Simulation summary

According to r2SCAN with HSE06 band edges, the Ba_Sr defect in Ba₂SrO₃ in Immm (in the growth regime where the defect forms most readily) has a formation energy E_f of the defect with charge +1 for a Fermi level at the top of the valence band of -0.13 eV and a formation energy E_f of the defect with charge 0 for a Fermi level at the top of the valence band of -0.06 eV. According to r2SCAN + spin-orbit coupling, CoZn4 in I4/m has a magnetocrystalline anisotropy K of 0.16 MJ/m³ and a magnetic anisotropy ΔE of 0.065 meV per magnetic atom. According to DFT-r2SCAN, the 193Ir Mössbauer resonance in Y₂IrIn in P4/mmm has a ΔEQ(Ir) of 1.25 mm/s, an EFG Vzz (Ir) of 8.11 ×10²¹ V/m² and a η of the EFG at Ir of 0.00. According to DFT-r2SCAN, Mg2(PO4)Cl in Pna21 (remark: signs depend on the cell's orientation) has a r13 of -0.03 pm/V. According to r2SCAN+D3, zirconium trichloride (ZrCl₃) in P6₃/mcm has a unit-cell parameter a of 6.372 Å and a unit cell dimension c of 6.019 Å. Experiment gives it a = 6.38 Å (β-TiCl3 type, X-ray diffraction). According to DD-RSH-CAM, the F_S defect in 1T-platinum disulfide (remark: further charges may be stable) has a (+1/0) CTL above the VBM of 0.34 eV and a donor ionization energy (+1/0) of 0.73 eV. According to r2SCAN+U shifted to the HSE06 gap, CaCoO(AsO₄) in P2₁2₁2₁ has a refractive index at 589 nm for light polarized along a of 2.32, a refractive index along the b axis at 589 nm of 1.91 and a RI at 589 nm (along c) of 1.93. According to DFT-r2SCAN, Hf₃IrCu₂ in P3̄m1 has an EFG Vzz (Ir) of 5.78 ×10²¹ V/m², a η of the EFG at Ir of 0.00, a magnitude of the Ir quadrupole coupling constant of 114 MHz and a max. NQR freq. (Ir) of 57.0 MHz. At the r2SCAN + spin-orbit coupling level, Ni₂Pt₃Ag in P4/mmm shows an orbital moment μL of Ni for spins parallel to the c axis of 0.047 μB and a Ni orbital magnetic moment (spin quantization axis along a) of 0.004 μB. According to r2SCAN + spin-orbit coupling, Ni₁₂Pt₃Al in P4/mmm has a magnetocrystalline anisotropy K of -1.21 MJ/m³ and a magnetic anisotropy ΔE of -0.12 meV per magnetic atom. At the r2SCAN+U level, Eu2LuNbO6 in P21/c shows a Néel point of 5.7 K, a magnetic ordering temperature in the mean-field approximation of 6.7 K, a Curie-Weiss temperature θCW of 1.1 K and a fastest spin-wave speed of 0.16 km/s. At the DFT-r2SCAN level, V₆Zn₇ in R3̄m shows an E_hull of 43 meV per atom. At the DFT-r2SCAN level, the 193Ir Mössbauer spectrum of MgNiIrIn in F-43m shows a ΔEQ(Ir) of -0.16 mm/s, an EFG Vzz (Ir) of -1.01 ×10²¹ V/m² and a η of the EFG at Ir of 0.00. At the DFT-r2SCAN level, Ti₂O(PO₄)₂ in P1̄ shows an rms displacement of Ti along the a axis at 298 K of 0.086 Å, an RMS atomic displacement (Ti, b axis, 298 K) of 0.085 Å, an rms displacement of Ti along c at 298 K of 0.082 Å, an rms displacement of P along the a axis at 298 K of 0.078 Å, an RMS atomic displacement (P, b axis, 298 K) of 0.092 Å and an rms displacement of P along c at 298 K of 0.077 Å. According to DFT-r2SCAN, the 193Ir Mössbauer spectrum of RuIrF6 in R-3 has a ΔEQ(Ir) of -0.25 mm/s, an EFG Vzz (Ir) of -1.60 ×10²¹ V/m² and a η of the EFG at Ir of 0.00. According to DFT-HSE06, amorphous Sb₁₂Se₇₉Si₉ (remark: a learned potential made the glass; the network and its density may be an artifact of the potential) has a calculated band gap excluding tail states of 2.286 eV.